compound; symmetry; system; functional; remark; result
ZrC; Fm-3m; in shear on (110) along [1-10], other stresses relaxed; r2SCAN meta-GGA; -; "strain along the plane normal under 1.4% shear 0.0 %; strain along the plane normal under 3.5% shear 0.1 %; strain along the plane normal under 7% shear 0.5 %; strain along the plane normal under 10.5% shear 1.2 %"
W; Pm3̄n, no. 223; A15-type structure, fully relaxed shear deformation in the (011)[100] system; r2SCAN meta-GGA; -; "strain along the plane normal under 1.4% shear 0.0 %; strain along the plane normal under 3.5% shear 0.0 %; strain along the plane normal under 7% shear 0.1 %; strain along the plane normal under 10.5% shear 0.2 %; strain along the plane normal under 14% shear 0.4 %; strain along the plane normal under 17.5% shear 0.7 %"
IrO₂; P4₂/mnm, no. 136; rutile-type structure, shear on (010) along [001], other stresses relaxed; r2SCAN meta-GGA; run without spin, though a magnetic state lies lower at the highest stress; "strain along the plane normal under 21% shear 1.7 %; strain along the plane normal under 24.5% shear 2.4 %; strain along the plane normal under 28% shear 2.4 %; strain along the plane normal under 31.5% shear 2.7 %; strain along the plane normal under 35% shear 2.8 %; strain along the plane normal under 38.5% shear 3.1 %"
InN; P63mc; wurtzite structure, in shear on (0001) along [1-100], other stresses relaxed; r2SCAN meta-GGA; -; "strain along the plane normal under 36.8% shear 1.0 %; strain along the plane normal under 38.5% shear 1.0 %"
PtAl₂; Fm3̄m, no. 225; CaF2-type, under pure shear stress on (111) along [112̄]; r2SCAN meta-GGA; past the first instability in r2SCAN; strain along the plane normal under 35% shear -13.9 %
Ge; Fd3̄m, no. 227; ordered alloy with arsenic at a site fraction x = 1/16 on the germanium sublattice, neutral Ge₁₅As supercell, space group F4̄3m, (111)[112̄] shear, all other stress components relaxed; r2SCAN meta-GGA; -; "strain along the plane normal under 1.4% shear 0.1 %; strain along the plane normal under 3.5% shear 0.3 %; strain along the plane normal under 7% shear 0.6 %; strain along the plane normal under 10.5% shear 0.7 %; strain along the plane normal under 14% shear 0.8 %; strain along the plane normal under 17.5% shear 0.9 %"
HfB₂; P6/mmm, no. 191; AlB₂-type phase, under pure shear stress on (0001) along [11̄00]; r2SCAN meta-GGA; past the first instability in r2SCAN; "strain along the plane normal under 24.5% shear 7.5 %; strain along the plane normal under 28% shear 9.5 %; strain along the plane normal under 31.5% shear 11.5 %"
TiN; Fm3̄m, no. 225; pure shear stress on the (111) plane in the [112̄] direction; r2SCAN meta-GGA; past the first instability in r2SCAN; "strain along the plane normal under 17.5% shear 2.9 %; strain along the plane normal under 21% shear 4.0 %; strain along the plane normal under 24.5% shear 5.3 %; strain along the plane normal under 28% shear 6.6 %; strain along the plane normal under 31.5% shear 8.2 %; strain along the plane normal under 35% shear 9.8 %"
NaCl; Fm-3m; in shear on (110) along [1-10], other stresses relaxed; r2SCAN meta-GGA; past the first instability in r2SCAN; "strain along the plane normal under 20.1% shear 6.3 %; strain along the plane normal under 21% shear 6.7 %; strain along the plane normal under 22.4% shear 7.5 %; strain along the plane normal under 24.5% shear 8.6 %; strain along the plane normal under 28% shear 10.7 %"
ZrO₂; P2₁/c, no. 14; baddeleyite-type, a < b < c setting, β = 99°, relaxed (pure) shear on the (110)[001̄] slip system; r2SCAN meta-GGA; -; "strain along the plane normal under 1.4% shear 0.0 %; strain along the plane normal under 3.5% shear -0.1 %; strain along the plane normal under 7% shear -0.1 %; strain along the plane normal under 8.8% shear -0.2 %; strain along the plane normal under 10.5% shear -0.1 %; strain along the plane normal under 11% shear -0.1 %"
MgF₂; P4₂/mnm, no. 136; rutile-type structure, shear on (010) along [001], other stresses relaxed; r2SCAN meta-GGA; -; "strain along the plane normal under 1.4% shear 0.0 %; strain along the plane normal under 3.5% shear 0.1 %; strain along the plane normal under 7% shear 0.3 %; strain along the plane normal under 10.5% shear 0.6 %; strain along the plane normal under 14% shear 1.0 %; strain along the plane normal under 17.5% shear 1.4 %"
CuI; F4̄3m, no. 216; pure shear stress on the (111) plane in the [11̄0] direction; r2SCAN meta-GGA; -; "strain along the plane normal under 42% shear -2.2 %; strain along the plane normal under 43.8% shear -2.3 %"
Ru₂Al₃; I4/mmm, no. 139; Os₂Al₃-type phase, under pure shear stress on (010) along [100]; r2SCAN meta-GGA; past the first instability in r2SCAN; strain along the plane normal under 35% shear 21.6 %
AuAl₂; Fm3̄m, no. 225; CaF2-type, under pure shear stress on (111) along [112̄]; r2SCAN meta-GGA; past the first instability in r2SCAN; "strain along the plane normal under 21% shear -2.2 %; strain along the plane normal under 24.5% shear -2.8 %; strain along the plane normal under 28% shear -2.8 %; strain along the plane normal under 31.5% shear -2.2 %"
HfC; Fm-3m; in shear on (001) along [110], other stresses relaxed; r2SCAN meta-GGA; -; "strain along the plane normal under 21% shear 1.6 %; strain along the plane normal under 24.5% shear 2.5 %; strain along the plane normal under 28% shear 3.6 %; strain along the plane normal under 31.5% shear 4.8 %"
Al3Sc; Pm-3m; L12 structure, in biaxial tension in (110), equal strains in the plane, free along its normal; r2SCAN meta-GGA; -; through-thickness strain at 12% equibiaxial strain -3.3 %
AlN; F-43m; in shear on (111) along [-1-12], other stresses relaxed; r2SCAN meta-GGA; past the first instability in r2SCAN; strain along the plane normal under 42% shear 4.7 %
Co; P6₃/mmc, no. 194; pure shear stress on the (101̄0) plane in the [0001] direction; DFT (PBEsol); -; "strain along the plane normal under 1.4% shear 0.0 %; strain along the plane normal under 3.5% shear 0.0 %; strain along the plane normal under 7% shear -0.3 %; strain along the plane normal under 8.8% shear -0.5 %; strain along the plane normal under 9.7% shear -0.8 %; strain along the plane normal under 10.5% shear -1.0 %"
ZnS; P6₃mc, no. 186; WZ, (0001)[11̄00] shear loading, other σij = 0; r2SCAN meta-GGA; -; "strain along the plane normal under 1.4% shear 0.0 %; strain along the plane normal under 3.5% shear 0.0 %; strain along the plane normal under 7% shear 0.0 %; strain along the plane normal under 10.5% shear 0.0 %; strain along the plane normal under 14% shear 0.0 %; strain along the plane normal under 17.5% shear -0.1 %"